Formula	Symmetry	Case	Theory	Lattice parameter a [Å]	Cell parameter along the c axis [Å]	Average nearest-neighbor distance at the 8-coordinate dopant site [Å]	Volumetric strain based on volume per atom [%]
intermetallic Sr$_{3}$Ni$_{4}$Cu$_{4}$	No. 121	substitutional yttrium on the strontium site, substituted fraction x = 1/9	r²SCAN	7.331	7.406	2.964	-1.261